{"compound": "orthorhombic barium nickel phosphide BaNi2P3", "space_group": "#63", "method": "r²SCAN", "shear modulus μ [GPa]": 33, "tensile modulus [GPa]": 84}
{"compound": "rhombohedral bismuth indium selenide Bi2InSe4", "space_group": "#166", "method": "r2SCAN+rVV10", "atomic volume [Å³/atom]": 28}
{"compound": "Fe2Pd", "space_group": "Fd-3m", "method": "r²SCAN", "lowest Γ-point optical vibrational wavenumber [cm-1]": 102, "frequency of the highest optical mode at q = 0 neglecting LO–TO splitting [cm-1]": 425}
{"compound": "monoclinic Ba2Cu(AsO4)2", "space_group": "#12", "method": "r2SCAN+U", "shear modulus μ [GPa]": 22, "tensile modulus [GPa]": 58}
{"compound": "alpha-germanium monosulfide", "method": "Boltzmann equation in r2SCAN+D4", "wave-like tunneling fraction of the lattice thermal conductivity at 300 K from the Boltzmann transport equation with r2SCAN [%]": 2.00, "isotropic average of the lattice thermal conductivity tensor at 300 K (Boltzmann transport, r2SCAN meta-GGA) [W m-1 K-1]": 5.64, "r2SCAN+vdW average phonon linewidth-to-frequency ratio at 300 K [%]": 1.2, "r2SCAN BTE phonon thermal conductivity κph in the direction of poorest heat conduction at 300 K [W m-1 K-1]": 1.83, "κ_lat anisotropy (most conductive over least conductive direction) at T = 300 K in r2SCAN with a dispersion correction": 5.93, "experimental value": "thermal conductivity 2 W/(m K) (single crystal, 298 K, approximate)"}
{"compound": "orthorhombic barium lanthanum gallium oxide BaLaGaO4", "space_group": "#19", "method": "HSE", "theoretical minimum direct band gap [eV]": 5.66}
{"compound": "cubic RuSeS", "space_group": "#198", "method": "r²SCAN", "atomic volume [Å³/atom]": 16}
{"compound": "rhombohedral Ge4TeSe3", "space_group": "#160", "system": "(10-14) surface plane", "method": "r2SCAN+rVV10", "E_surf [J m-2]": 0.3}
{"compound": "CdGaSbS", "space_group": "R3m", "method": "r²SCAN", "shear modulus μ [GPa]": 26, "tensile modulus [GPa]": 68}
{"compound": "tetragonal titanium vanadium germanide Ti4VGe3", "space_group": "#140", "method": "r²SCAN", "shear modulus μ [GPa]": 87, "tensile modulus [GPa]": 217}
{"compound": "monoclinic PdSiS3", "space_group": "#12", "method": "r²SCAN", "theoretical minimum direct band gap [eV]": 1.69}
{"compound": "hexagonal gallium aluminum telluride GaAlTe2", "space_group": "#187", "method": "r²SCAN", "clamped-ion permittivity ε∞ computed with the r2SCAN functional": 7.27}
{"compound": "tetragonal intermetallic MgPd", "space_group": "#123", "method": "r2SCAN with the coupling to phonons", "r2SCAN Sommerfeld coefficient [mJ/(mol K²)]": 2.55}
{"compound": "orthorhombic Be2InSbN4", "space_group": "#31", "method": "Boltzmann equation in r2SCAN", "wave-like tunneling fraction of the lattice thermal conductivity at 300 K from the Boltzmann transport equation with r2SCAN [%]": 1.95, "ratio of largest to smallest principal lattice thermal conductivity at 300 K from the phonon Boltzmann equation at the r²SCAN level": 1.36, "r2SCAN BTE phonon thermal conductivity κph in the direction of poorest heat conduction at 300 K [W m-1 K-1]": 9.85, "mode-averaged phonon linewidth normalized by frequency at 300 K with the r2SCAN meta-GGA [%]": 1.5, "mean phonon thermal conductivity at 300 K calculated with the r2SCAN functional [W m-1 K-1]": 11.82}
{"compound": "hexagonal potassium hafnium oxide K2HfO3", "space_group": "#193", "method": "G0W0@r2SCAN (with r2SCAN's spin-orbit coupling added)", "theoretical Eg^dir (G0W0+SOC) [eV]": 6.50, "theoretical G0W0+SOC direct–fundamental gap difference [eV]": 0.00}
{"compound": "trigonal rubidium scandium niobium oxide Rb3ScNb2O8", "space_group": "#164", "method": "r²SCAN", "atomic volume [Å³/atom]": 18}